At the rev-vdW-DF2 level, a 2D sheet of CoNiBr4 (space group C2/m, no. 12) (1L nanosheet) (remark: doubtful: the cells may be in different spin or electronic states, so their differences needn't come from the stated change) shows an ionization potential of 5.97 eV. At the PBEsol level, the (11-20) surface of Na2PdC2 (space group P-3m1) (6.7 Å film) shows an ionization potential of 3.99 eV. According to LAK, the (11-20) surface of YSeH (space group P-6m2) (3.8 Å film) has an ionization potential of 5.99 eV. According to PBEsol, SnSi3CGe3 (010) (space group Cm, no. 8) (7.7 Å slab) has an ionization potential of 4.75 eV.